Within r²SCAN molecular dynamics, one impact of a neutral 75 eV Ar atom on initially clean Si(100)-p(2×2) buckled-dimer surface with F at a coverage of 13.5 × 10¹⁴ cm⁻² (normally incident, offset 0.1 Å from the centre of the widest interatomic gap at the top, straight-line path 1.44 Å from the F 0.5 Å below the top and 0.89 Å from the Si 3.5 Å below the top, T_s = 0 K, depth positive into the host from its highest atom, negative above) (remark: one trajectory, not a mean) is found to have a ΔE_pot(t = 511.3 fs) of 14.37 eV.